Q: What does r2SCAN+rVV10 give for an antipolar o-Hf<sub>0.5</sub>Zr<sub>0.5</sub>O<sub>2</sub> (211) film (Pbca, freestanding, 5 cation layers thick) (indexed on a 10.0 × 5.2 × 5.1 Å cell, Hf and Zr in alternate planes, at -1.5% biaxial strain, bare) (remark: this method missed its lab check)?
A: The percentage change from bulk in the separation of cation layers 1 and 2 (labelled from the surface whose vacuum level is higher) is 0.4 %, the percentage change from bulk in the separation of cation layers 2 and 3 (labelled from the surface whose vacuum level is higher) is 0.2 %, the percentage change from bulk in the separation of cation layers 3 and 4 (labelled from the surface whose vacuum level is higher) is 0.2 % and the percentage change from bulk in the separation of cation layers 4 and 5 (labelled from the surface whose vacuum level is higher) is 0.5 %.

Q: What does r2SCAN+rVV10 give for a free-standing (010) slab of polar orthorhombic (Pca21) ZrO<sub>2</sub> with 2 cation layers (polar axis c, bare) (remark: this method missed its lab check; it may have no barrier to the lower form; only metastable)?
A: The Δd_1,2/d<sub>bulk</sub> (cation layers counted from the surface, average of both surfaces) is -8.4 %.